HSE06 run on wurtzite GaN in P63mc, interstitial W, charge +2, spin 1, about Cs symmetry, nucleus: Ga with 4 N at 1.92 to 1.97 Å, 3.29 Å from the atom with the most spin, mean of 2 alike (remark: the isotropic part lacks core polarization) finished: isotropic ⁶⁹Ga hyperfine coupling a = 16.0 MHz, axial ⁶⁹Ga hyperfine coupling b (A∥ = a + 2b) = 1.02 MHz
PBEsol on HSE06 geometries run on beta-Ga2O3 in C2/m, Be on Ga's site next to a vacancy of Ga, charge -1, spin 1/2, on the Ga site with 4 O at a mean 1.84 Å and the Ga site with 6 O at a mean 2.00 Å, about C1 symmetry, nucleus: Ga with 5 O at 1.86 to 2.05 Å, 2.72 Å from the atom with the most spin (remark: this charge is never the stable one; the ground state is unsure; the isotropic part lacks core polarization) finished: isotropic ⁶⁹Ga hyperfine coupling a = -5.02 MHz, axial ⁶⁹Ga hyperfine coupling b (A∥ = a + 2b) = 1.17 MHz